r2SCAN ΔSCF on r2SCAN+rVV10 geometries run on bare Rh(111), surface Rh atom (bonded to 9 Rh, and to Cl and Ti of the adsorbate; 0.1 Å above the adsorbate-free surface's top heavy atom; one of 2 alike) beside the adsorbed product of the step TiCl3* → TiCl2* + Cl* (earlier: TiCl4 dissociates at its bond to Cl), coverage 1.01 per nm² (remark: its lab check passed, but had no case like this; the product may have lower forms) finished: binding energy of the Rh 3d5/2 photoemission line (zero at the Fermi level, calibrated using one measured line) = 306.94 eV, Rh 3d5/2 CLS relative to the substrate component = -0.28 eV, Rh 3d5/2 initial-state shift vs. the substrate line = -0.34 eV, screening component of the substrate-referenced rhodium 3d5/2 binding-energy shift = 0.06 eV